| Formula | Symmetry | Case | Method | Remark | Result | expt. |
|---|---|---|---|---|---|---|
| La2HfO5 (lanthanum hafnium oxide) | C2/c | - | DFT-r2SCAN | - | shear modulus 70 GPa; Young's modulus 179 GPa | - |
| α-lanthanum metal | - | - | DFT-r2SCAN | - | density 6.18 g/cm³; cohesive energy 3.93 eV/atom; states at Fermi level 1.626 per eV per atom | density 6.15 g/cm³ (hexagonal), cohesive energy 427 kJ/mol (enthalpy of atomization) |
| MgGeSb2 | I-42d | - | DFT-r2SCAN | - | net magnetic moment 0.0 μB per atom | - |
| Co-Zn-Sn compound CoZn2Sn | P42/mnm | (1 1 1) slab, no spin | DFT-PBEsol | - | work function 4.1 eV | - |
| Sn2SbO6 | P-1 | - | r2SCAN+rVV10 | - | density 6.85 g/cm³; energy above competing phases 13 meV/atom; cohesive energy 4.79 eV/atom | - |
| W-Co compound WCo3 | P-6m2 | - | DFT-r2SCAN | not an altermagnet | spin polarisation of a current along its best direction 0.00 %; largest altermagnetic splitting 0.00 eV; mean altermagnetic splitting 0.000 eV | - |
| ZrSn2O6 (zirconium tin oxide) | P42/mnm | - | r2SCAN+rVV10 | - | calculated band gap 3.2 eV | - |
| Zn2Fe3In6VO18 | P-62m | - | r2SCAN+U | - | largest atomic moment 3.84 μB; magnetisation 0.00 T; lead of parallel spins over the best other order -184 meV per magnetic atom | - |
| MgMn4AlB4 (magnesium manganese aluminum boride) | Pmmm | - | DFT-r2SCAN | - | density 5.07 g/cm³; energy above competing phases 76 meV/atom; cohesive energy 4.61 eV/atom; states at Fermi level 0.42 per eV per atom | - |
| Bi2CdO6 (bismuth cadmium oxide) | Pnnm | - | DFT-r2SCAN | - | shear modulus 54 GPa; Young's modulus 141 GPa | - |
| NaMnMoO4F | C2/c | - | r2SCAN+U | - | bulk modulus 59 GPa | - |
| VCrCo2Si2 (vanadium chromium cobalt silicide) | Pmc21 | - | DFT-r2SCAN | - | largest atomic moment 2.65 μB; magnetisation 0.00 T | - |
| PaRu3B (protactinium ruthenium boride) | Pm-3m | (2 1 0) slab | DFT-r2SCAN | - | surface energy 2.6 J/m² | - |
| YIrB | P21/c | - | DFT-r2SCAN | - | density 9.66 g/cm³; energy above competing phases 21 meV/atom; cohesive energy 6.62 eV/atom; states at Fermi level 0.34 per eV per atom | - |
| ScAlCO | R-3m | (01-15) surface | DFT-r2SCAN | - | surface energy 1.7 J/m² | - |
| SiO2 (silicon(IV) oxide) | P3121 | - | derived from diffusion Monte Carlo on cohesion (with LDA's fixed nodes) and from the RPA on formation and cohesion (on r2SCAN's orbitals) | - | shortfall of the RPA's cohesive energy 0.37 eV per atom | - |
| Cu2ZnGeS4 | P-42m | - | DFT-r2SCAN | - | shear modulus 37 GPa; Young's modulus 97 GPa | - |
| Cu3Ga5P2Se6 | I-43m | - | r2SCAN+rVV10 | - | formation energy -0.5 eV per atom | - |
| LaMoO3 | Pnma | - | r2SCAN+U | - | net magnetic moment 0.0 μB per atom | - |
| Ba2Sr2MnFeTaWO12 | R3 | (2-1-13) slab | DFT-r2SCAN | - | surface energy 1.1 J/m² | - |
| Fe3Ge | P63/mmc | (20-21) surface | DFT-r2SCAN | - | surface energy 1.9 J/m² | - |
| Mn-Al-Sn compound MnAl2Sn | P42/mnm | no spin | DFT-r2SCAN | - | formation energy 0.1 eV per atom | - |
| Sc3AlCrN5 (scandium aluminum chromium nitride) | P3m1 | - | DFT-r2SCAN | - | formation energy -1.6 eV per atom | - |
| VFe | I4/mcm | (101) surface | DFT-PBEsol | - | work function 4.2 eV | - |
| alpha-selenious anhydride | - | - | DFT-r2SCAN | - | net magnetic moment 0.0 μB per atom | - |
| ScAl3Mo4O12 (scandium aluminum molybdenum oxide) | R-3 | - | r2SCAN+U | - | volume 11 Å³ per atom | - |
| Sr5CaRu3H18 (strontium calcium ruthenium hydride) | Imm2 | - | DFT-r2SCAN | - | volume 12 Å³ per atom | - |
| Ti-Fe-Pd-Sn compound Ti4Fe2Pd3Sn4 | P42/nmc | double counting: fixed, bands: r2scan, kelvin: 600 | r2SCAN+DMFT at 600 K with a fixed double counting | - | magnetic ions' share of the states at the poorer edge of the gap by DMFT, taken as 0 if there is no gap or a wide band sets it 0.00 % | - |
| OsSb2O7 | Pnma | - | r2SCAN+rVV10 | - | volume 11 Å³ per atom | - |
| HfMoO4 (hafnium molybdenum oxide) | C2/m | - | r2SCAN+U | - | shear modulus 101 GPa; Young's modulus 264 GPa | - |
| InGaS3 (indium gallium sulfide) | Cc | - | the Wannier-Mott model (on r2SCAN's masses and permittivity) | by the Wannier-Mott model | calculated binding energy of the exciton that the optical gap counts 0.09 eV | - |
| CuPd2F6 (copper palladium fluoride) | P21/c | - | DFT-r2SCAN | - | volume 13 Å³ per atom | - |